DFT results

r2SCAN meta-GGA predicts that a neutral Ga-on-Al antisite in Ru3GaAl2 (space group Cmmm) (24-atom cell, from the pure elements) has a ΔE_f of 0.77 eV.
r2SCAN meta-GGA predicts that neutral Cd on the Zn site (site 3 of 3) in Cd₅Zn₃Se₈ (space group P3m1) (48-atom cell, from the pure elements) has a ΔE_f of -0.01 eV.
SevenNet-0 (machine-learned potential) gives a neutral S vacancy (site 3 of 7) in ZrSn₃S₇Te (space group P3m1) (36-atom cell, from the pure elements) (remark: doubtful: it includes the strain energy of another functional's geometry) a ΔE_f of 1.01 eV.
r2SCAN+D3(BJ) predicts that neutral Mg on the Au site in BaMgAu₂Ga (space group I4̄m2) (25-atom cell, from the pure elements) has a ΔE_f of 1.48 eV.
HSE06 hybrid DFT predicts that neutral interstitial S in Sc₆Se₅S (space group C2/m) (36-atom cell, from the pure elements) (remark: doubtful: it includes the strain energy of another functional's geometry) has a ΔE_f of 1.93 eV.
r2SCAN meta-GGA gives a neutral vanadium vacancy (site 4 of 5) in V₁₂Ga₃Sn (space group Pmmm) (32-atom cell, from the pure elements) a ΔE_f of 1.94 eV.
MACE-MPA-0 (machine-learned potential) predicts that a neutral La vacancy (next to 7 Ga and 4 La) in La₃Ga₃Al (space group P1̄) (28-atom cell, from the pure elements) has a ΔE_f of 2.48 eV.
r2SCAN+SOC gives a neutral Al vacancy in ZnGa8Al2 (space group P4/mmm) (33-atom cell, from the pure elements) (remark: doubtful: it includes the strain energy of another functional's geometry) a ΔE_f of -0.18 eV.
PET-OMat-S (machine-learned potential) predicts that neutral Ga on the As site (site 3 of 4) in Ga₃B₅N₄As₄ (space group Cm) (32-atom cell, from the pure elements) has a ΔE_f of 0.73 eV.
DFT-LDA gives a neutral P vacancy (site 1 of 2) in Rb₂P₃ (space group Fmmm) (30-atom cell, P-rich) (remark: doubtful: it includes the strain energy of another functional's geometry) a ΔE_f of 1.35 eV.
DFT (PBEsol) gives a neutral Au vacancy in BaPtAuAs2 (space group P4/nmm) (30-atom cell, from the pure elements) a ΔE_f of 0.38 eV.
HSE06 hybrid DFT predicts that a neutral Te vacancy (site 1 of 3) in Cd₈Se₃Te₅ (space group Cm) (32-atom cell, from the pure elements) (remark: doubtful: it includes the strain energy of another functional's geometry) has a ΔE_f of 2.67 eV.
r2SCAN+D4 predicts that a neutral S vacancy (site 3 of 5) in Cd₄Zn₃S₅Te₂ (space group R3m) (42-atom cell, from the pure elements) has a ΔE_f of 3.23 eV.
HSE06 hybrid DFT gives a neutral Hf vacancy (6-fold site) in Hf₃SnN₂ (space group P6₃/mmc) (36-atom cell, from the pure elements) (remark: doubtful: it includes the strain energy of another functional's geometry) a ΔE_f of 2.90 eV.
r2SCAN meta-GGA predicts that a neutral Pd vacancy (next to 10 Pd and 2 Zn) in Pd5Zn (space group P-62m) (36-atom cell, Pd-rich) has a ΔE_f of 1.30 eV.
r2SCAN+D3(BJ)-ATM predicts that neutral interstitial Pd in BaPt₄Pd₈ (space group C2/m) (26-atom cell, from the pure elements) has a ΔE_f of 1.49 eV.
MACE-MPA-0 (machine-learned potential) gives neutral Te on the Mo site (next to 6 Te) in WMo₃S₂Te₆ (space group Imm2) (24-atom cell, from the pure elements) (remark: doubtful: it includes the strain energy of another functional's geometry) a ΔE_f of 3.20 eV.
SevenNet-0+D3(BJ) (machine-learned potential) gives a neutral Cs vacancy in CsRbMg₂Sb₂ (space group P4mm) (24-atom cell, from the pure elements) a ΔE_f of 1.45 eV.
DFT-LDA gives a neutral Cs vacancy in CsRhSe2 (space group P-3m1) (36-atom cell, from the pure elements) (remark: doubtful: it includes the strain energy of another functional's geometry) a ΔE_f of 1.54 eV.
r2SCAN meta-GGA predicts that a neutral Cd vacancy in CsLaCdTe3 (space group Cmcm) (36-atom cell, from the pure elements) has a ΔE_f of 2.46 eV.
MACE-MPA-0 (machine-learned potential) predicts that neutral Al on the Se site (site 2 of 2) in CaAl₂Se₄ (space group Cccm) (28-atom cell, from the pure elements) has a ΔE_f of 4.11 eV.
HSE06 hybrid DFT predicts that a neutral C-on-N antisite in a sheet of CuC4N2H4Cl2 (26-atom cell, from the pure elements) has a ΔE_f of 1.34 eV.
HSE06 hybrid DFT gives a neutral Br vacancy (5-fold site) in Na₂SnBr₄ (space group Cmmm) (28-atom cell, from the pure elements) a ΔE_f of 3.20 eV.
SCAN gives a neutral Te vacancy (site 4 of 4) in Mo₄SSe₃Te₄ (space group P1) (24-atom cell, from the pure elements) (remark: doubtful: it includes the strain energy of another functional's geometry) a ΔE_f of 2.15 eV.
HSE06 hybrid DFT gives a neutral Ni vacancy in V2Ir9Ni (space group P4/mmm) (48-atom cell, from the pure elements) (remark: doubtful: it includes the strain energy of another functional's geometry) a ΔE_f of 1.97 eV.
SevenNet-0 (machine-learned potential) predicts that a neutral Al vacancy (next to 4 As) in Al₃PAs₂ (space group I4̄m2) (30-atom cell, from the pure elements) has a ΔE_f of 2.44 eV.
AM05 predicts that a neutral Mg vacancy in MgZnGa₆ (space group P4/mmm) (32-atom cell, from the pure elements) (remark: doubtful: it includes the strain energy of another functional's geometry) has a ΔE_f of 0.61 eV.
rVV10 predicts that a neutral Se vacancy (site 3 of 4) in Sn₂PtS₂Se₄ (space group P3m1) (63-atom cell, from the pure elements) has a ΔE_f of 1.97 eV.
PET-OMAD-S+D3(BJ) (machine-learned potential) predicts that a neutral In vacancy (site 1 of 5) in In5Al3As8 (space group Pm) (32-atom cell, from the pure elements) has a ΔE_f of 2.89 eV.
PET-OMat-S (machine-learned potential) gives neutral C on the Co site in LaCoC (space group P4₂/mmc) (24-atom cell, from the pure elements) a ΔE_f of 1.02 eV.
MACE-MPA-0 (machine-learned potential) predicts that a neutral Te-on-Cd antisite in Mg2Cd2HgTe5 (space group C2) (30-atom cell, from the pure elements) has a ΔE_f of 2.01 eV.
DFT (PBEsol) gives a neutral Au vacancy (site 3 of 4) in PdAu₉Ag₂ (space group P4/mmm) (24-atom cell, from the pure elements) a ΔE_f of 0.76 eV.